Simulation summary

| Compound | Space group | System | Functional | Result |
|---|---|---|---|---|
| hexagonal titanium tungsten molybdenum telluride Ti2WMoTe8 | P-6m2 | - | OFR2 | density of states within about 0.4 eV of the Fermi energy 0.355 states/eV per atom |
| paramontroseite VO2 | Pnma | substitutional Si impurity at the vanadium site (Si_V), 1-in-8 replacement | r2SCAN | density of states within about 0.4 eV of the Fermi energy 0.345 states/eV per atom; spin polarisation near the Fermi level 99.81 %; net μ_spin per cell 7 μB; highest spin moment of any atom 0.997 μB |